Simulation summary

[r²SCAN+rVV10] otherwise hydrogen-terminated Si(001) 2x1 surface, reaction SbH3(g) → SbH2* + H* (dissociative adsorption) at neighbouring atoms of two dimers in one row (bare Si and bare Si), in-plane supercell area 2.36 nm²: zero-point correction to the reaction energy (from the separated reactants to the product) = 0.08 eV